DFT results

Within r2SCAN, Ta$_{8}$CN$_{7}$ in Fm-3m, No. 225 is found to have a width of the hyperbolic range of photon energy of 0.00 eV, a chroma C* of 2, a lightness L* of 94, a redness a* of 1, a yellowness b* of 1 and a least plasma energy over polarisations of 7.89 eV.

Pd$_{5}$Ga$_{2}$Ge in Pbam, No. 55 was studied in r2SCAN, where its width of the hyperbolic range of photon energy equals 0.00 eV, its chroma C* equals 6, its lightness L* equals 79, its redness a* equals 1, its yellowness b* equals 6 and its least plasma energy over polarisations equals 3.77 eV.